cadmium magnesium selenide CdMgSe2 (Cmc2_1); HSE06; calculated band gap 1.51 eV